Simulation summary

| crystal | symmetry | case | functional | remark | net spin moment [μB per atom] | observed |
|---|---|---|---|---|---|---|
| tetragonal MnAl4(110) surface | I4/m | 4.4 Å slab | DFT (PBEsol) | - | 0.5 | - |
| rhombohedral Ru5Co(10-10) surface | R32 | 5.3 Å slab | r2SCAN meta-GGA | doubtful | 0.6 | - |
| PbFCl-type CeOCl | P4/nmm | (100) surface, 4.0 Å film | PBEsol+SOC | - | 0.3 | - |
| PtPdNi2 | R3m | (11-20) surface, 6.7 Å film | r2SCAN meta-GGA | - | 0.6 | - |
| GdCuOSe | P4/nmm | (100) surface, 7.8 Å film | DFT (PBEsol) | - | 1.8 | - |
| rhombohedral CoFe | R-3m | - | vdW-DF-C09 | - | 2.2 | CoFe (phase not stated): saturation moment per atom 2.4 μB (293 K) |
| tetragonal CeRuAsO(101) surface | P4/nmm | 10.8 Å slab | DFT (PBEsol) | - | 0.2 | - |
| tetragonal Hf2NiAg3(110) surface | P4mm | 7.2 Å slab | r2SCAN meta-GGA | doubtful: a missing or small moment may come from starting with too little spin, or none | 0.0 | - |
| monoclinic Fe2Pd8Al(100) surface | C2/m | 19.8 Å slab | GAM | - | 0.8 | - |
| Ni7Cu2 | P-31m | (11-20) surface, 8.5 Å film | HSEsol | doubtful: the cells may be in different spin or electronic states, so their differences needn't come from the stated change | 0.6 | - |
| WPt2Ni | - | thin film exposing the (100) face, t_film ≈ 10 Å, surface ∥ parent {110}_tet, Co replacing the outermost Ni | HSE06 hybrid DFT | - | 0.1 | - |
| TiCr2 | - | thin film exposing the (10-10) face, thickness ≈ 8 Å, Mn substituted for the outermost Cr | optPBE-vdW | - | 0.1 | - |
| tetragonal Fe2Ir3Zn(110) surface | P4/mmm | 7.6 Å slab | DFT (PBEsol) | - | 0.8 | - |
| Ru2CoAl3 | P-3m1 | (11-20) surface, 10.4 Å film | r2SCAN meta-GGA | doubtful | 0.1 | - |
| MnAl3 | - | thin film exposing the (100) face, thickness ≈ 9 Å, Ga substituted for the outermost Al | r2SCAN meta-GGA | - | 0.6 | - |
| cubic CrIr3 | Pm-3m | - | BLYP | - | 0.3 | - |
| tetragonal WCo8(001) surface | I4/mmm | 5.2 Å slab | HSE06 hybrid DFT | - | 1.4 | - |
| MnPd4Ni4 | I4/mmm | - | DFT (PBEsol) | - | 0.8 | - |
| monoclinic Fe6CoGe | C2/m | - | r2SCAN meta-GGA | - | 2.2 | - |
| RuCoNiAl | - | thin film exposing the (100) face, thickness ≈ 7 Å, Ti substituted for the outermost Al | r2SCAN meta-GGA | - | 0.7 | - |
| monoclinic Mn3Fe9Co2Ni | Cm | - | HSE06 hybrid DFT | - | 2.7 | - |
| orthorhombic LaCo2AsN(100) surface | Cmcm | 5.6 Å slab | HSE06 hybrid DFT | - | 0.9 | - |
| copper(II) molybdate-III(001) surface | P-1 | 11.6 Å slab | r2SCAN meta-GGA | not the ground state; doubtful: two programs disagree under PBEsol | 0.2 | - |
| orthorhombic MoRh2Co | Pmm2 | - | DFT (PBEsol) | - | 0.1 | - |
| cubic ScZrRuFe(110) surface | F-43m | 8.9 Å slab | HSE06 hybrid DFT | - | 0.5 | - |
| Fr2NaFeCl6 | Fm-3m | (110) surface, 7.3 Å film | DFT (PBEsol) | - | 0.5 | - |
| NiWO4 | P21/c | (001) surface, 5.0 Å film | r²SCAN+SOC | - | 0.3 | - |
| trigonal MnPt2Ni9 | P-3m1 | - | DFT (PBEsol) | - | 0.8 | - |
| monoclinic Co2Pt2Ni5 | C2/m | - | r2SCAN meta-GGA | - | 0.9 | - |
| RuNbO4 | I41md | (110) surface, 4.8 Å film | r2SCAN meta-GGA | - | 0.2 | - |
| tetragonal Co4Ga3Al(110) surface | P4/mmm | 4.0 Å slab | HISS | - | 0.8 | - |
| MnB | Cmcm | (100) surface, 4.4 Å film | DFT (PBEsol) | - | 1.0 | - |